{"formula": "a-InGaZnO4 (cooling rate 270 K/ps)", "case": "Ga atom (bonded to 5 O; 3.73 Å from the defect) at an O vacancy holding one H (charge +1; as H on metal; the missing O was bonded to 1 In and 3 Zn; nearest metals Zn at 1.9 Å, Zn at 1.9 Å, Zn at 2.3 Å, In at 2.4 Å and Ga at 3.6 Å)", "xc": "HSE06 on r2SCAN geometries", "remark": "such values missed their lab check; a learned potential made the glass; the sign means little, as η is near 1", "⁷¹Ga quadrupolar coupling constant C_Q [MHz]": -18.2}